Simulation summary

| crystal | space group | case | measured | functional | WF [eV] |
|---|---|---|---|---|---|
| cubic Rh-Co-Al compound Rh2CoAl | Fm-3m | (211) surface | - | r2SCAN | 4.56 |
| orthorhombic ZrGe (zirconium monogermanide) | Cmcm | (111) surface | - | r2SCAN | 4.12 |
| tetragonal praseodymium palladium phosphide (Pr2Pd4P3) | I-4m2 | (112) surface | - | r2SCAN | 4.05 |
| orthorhombic Hf-Zn-Al compound HfZnAl2 | Cmcm | (112) surface | - | r2SCAN | 4.34 |
| TlEr3Te2 | Immm | (001) surface | - | r2SCAN+rVV10 | 3.17 |
| tetragonal manganese cobalt boride (Mn2CoB2) | P4/mbm | (201) surface | - | r2SCAN | 4.86 |
| La2RuRh4B4 | Fmmm | (010) surface | - | r2SCAN | 2.68 |
| orthorhombic scandium ruthenium boride (ScRuB2) | Pnma | (210) surface | - | r2SCAN | 4.46 |
| orthorhombic scandium zirconium nitride (Sc2ZrN2) | Immm | (103) surface | - | r2SCAN | 2.78 |
| rhombohedral scandium zirconium nitride (ScZr3N4) | R-3m | (01-18) surface | - | r2SCAN | 2.08 |
| tetragonal Hf-Ni-Zn-Al compound HfNi2ZnAl4 | I4/mmm | (114) surface, no spin | - | r2SCAN | 4.35 |
| monoclinic copper scandium telluride (Cu2ScTe3) | C2/m | (20-1) surface | - | r2SCAN+rVV10 | 5.12 |
| monoclinic STe2Y6 | P21/c | (13-1) surface | - | r2SCAN | 2.98 |
| RbBi2 | Fd-3m | (210) surface | - | r2SCAN+rVV10 | 3.09 |
| orthorhombic yttrium germanide (YGe3) | Cmcm | (111) surface | - | r2SCAN | 3.74 |
| tetragonal Ti-W-Ir compound Ti4WIr3 | I4/mmm | (103) surface | - | r2SCAN | 3.76 |
| CsAu3Te3 | Pm-3n | (111) surface | - | r2SCAN+rVV10 | 4.52 |
| orthorhombic hafnium copper germanide (Hf2CuGe4) | Cmcm | (131) surface | - | r2SCAN+rVV10 | 4.44 |
| cubic NiSi2 (nickel disilicide) | Fm-3m | (331) surface, no spin | NiSi2 (Fm-3m): work function = 5.03 eV | r2SCAN | 4.80 |
| hexagonal tantalum aluminum carbide (Ta5Al3C) | P63/mcm | (11-20) surface | - | r2SCAN | 4.60 |
| C11b molybdenum disilicide | - | (110) surface | MoSi2 (I4/mmm): work function = 4.5 eV (approximate mid-value of reported values) | r2SCAN | 4.09 |
| hexagonal samarium niobium boride (SmNbB4) | P6/mmm | (0001) surface | - | r2SCAN | 3.17 |
| orthorhombic Ti-W-Re compound TiWRe | Cmcm | (001) surface | - | r2SCAN | 4.75 |
| Ti3Pt | Pm-3n | (321) surface | - | r2SCAN | 3.60 |